With r²SCAN, we obtain for Zr₃N₂ in R-3m a width of hyperbolic range of 0.00 eV and a mean interband ε2 from 800 to 2500 nm of 39.

Calculations on HfZr₃C₂S₂ in P3m1 with r²SCAN yield a width of hyperbolic range of 0.00 eV and a mean interband ε2 from 800 to 2500 nm of 34.

With r²SCAN, we obtain for Sr₂Rh₃CuSn₄ in P-4m2 a width of hyperbolic range of 0.00 eV and a mean interband ε2 from 800 to 2500 nm of 36.

With r²SCAN, we obtain for TiNi₂B₄ in Immm a width of hyperbolic range of 0.00 eV and a mean interband ε2 from 800 to 2500 nm of 30.

With r²SCAN, we obtain for CaNiAlSi₂ in I-4m2 a width of hyperbolic range of 0.00 eV and a mean interband ε2 from 800 to 2500 nm of 16.

Calculations on Sc₅Ni₂ in C2/c with r²SCAN yield a width of hyperbolic range of 0.00 eV and a mean interband ε2 from 800 to 2500 nm of 28.

With r2SCAN+rVV10, we obtain for LaRhBi₂ in I4/mmm a width of hyperbolic range of 0.00 eV and a mean interband ε2 from 800 to 2500 nm of 38.

Calculations on Nb₅W in Cmmm with r²SCAN yield a width of hyperbolic range of 0.00 eV and a mean interband ε2 from 800 to 2500 nm of 19.

Calculations on BaPd2GeSb in P4/nmm with r²SCAN yield a width of hyperbolic range of 0.00 eV and a mean interband ε2 from 800 to 2500 nm of 30.

Calculations on Ru₂CrAl in P4/mmm with r²SCAN yield a width of hyperbolic range of 0.00 eV and a mean interband ε2 from 800 to 2500 nm of 37.

With r²SCAN, we obtain for Ho₅Au₂Bi in I4/mcm a width of hyperbolic range of 0.00 eV and a mean interband ε2 from 800 to 2500 nm of 34.

Calculations on YNb₄N₆ in Cmcm with r²SCAN yield a width of hyperbolic range of 0.33 eV and a mean interband ε2 from 800 to 2500 nm of 20.

With r²SCAN, we obtain for MgPdAl3 in Pnma a width of hyperbolic range of 0.00 eV and a mean interband ε2 from 800 to 2500 nm of 60.

Calculations on Ni₈Si₂B in C2/m with r²SCAN yield a width of hyperbolic range of 0.00 eV and a mean interband ε2 from 800 to 2500 nm of 39.

Calculations on YAu₂Al in P6₃/mmc with r²SCAN yield a width of hyperbolic range of 0.00 eV and a mean interband ε2 from 800 to 2500 nm of 35.

With r²SCAN, we obtain for La₂RhGe₆ in P-3m1 a width of hyperbolic range of 0.00 eV and a mean interband ε2 from 800 to 2500 nm of 41.

Calculations on La₂MgNi₂ in Immm with r²SCAN yield a width of hyperbolic range of 0.00 eV and a mean interband ε2 from 800 to 2500 nm of 40.

Calculations on BaAuAl2 in Cmcm with r²SCAN yield a width of hyperbolic range of 0.00 eV and a mean interband ε2 from 800 to 2500 nm of 26.

Calculations on La2RhAl3 in R-3m with r²SCAN yield a width of hyperbolic range of 0.00 eV and a mean interband ε2 from 800 to 2500 nm of 48.

Calculations on SrAu6Zn6 in Immm with r²SCAN yield a width of hyperbolic range of 0.00 eV and a mean interband ε2 from 800 to 2500 nm of 62.

With r²SCAN, we obtain for Y₅Rh₄Au in P4/mmm a width of hyperbolic range of 0.00 eV and a mean interband ε2 from 800 to 2500 nm of 33.

With r2SCAN+rVV10, we obtain for AuInBi in C2/m a width of hyperbolic range of 0.00 eV and a mean interband ε2 from 800 to 2500 nm of 58.

With r²SCAN, we obtain for Sc₂ZrIr in Cmcm a width of hyperbolic range of 0.00 eV and a mean interband ε2 from 800 to 2500 nm of 38.

Calculations on CaRh4Ga6 in P-6m2 with r²SCAN yield a width of hyperbolic range of 0.00 eV and a mean interband ε2 from 800 to 2500 nm of 53.